Calculated properties

r2SCAN+rVV10 run on tetragonal Tl2HgSiTe4 (#121) finished: shear modulus G = 13 GPa, Young's modulus of elasticity = 33 GPa
r2SCAN+rVV10 run on tetragonal La4Zn3Bi8 (#121) finished: shear modulus G = 30 GPa, Young's modulus of elasticity = 76 GPa
r2SCAN+rVV10 run on tetragonal ordered Cd0.2Zn0.8Te (#82) finished: shear modulus G = 22 GPa, Young's modulus of elasticity = 58 GPa
LDA run on hexagonal MoRu3 (#187) finished: shear modulus G = 169 GPa, Young's modulus of elasticity = 436 GPa
r2SCAN run on triclinic Cu16Zn7FeSn8Se24S8 (#1) finished: shear modulus G = 28 GPa, Young's modulus of elasticity = 73 GPa
r2SCAN run on orthorhombic TiGeSi (#63) finished: shear modulus G = 94 GPa, Young's modulus of elasticity = 226 GPa
r2SCAN+rVV10 run on monoclinic Ba2Ca2P3 (#12) finished: shear modulus G = 24 GPa, Young's modulus of elasticity = 59 GPa
r2SCAN run on Ba4Co3O10 (Cmce) finished: shear modulus G = 46 GPa, Young's modulus of elasticity = 121 GPa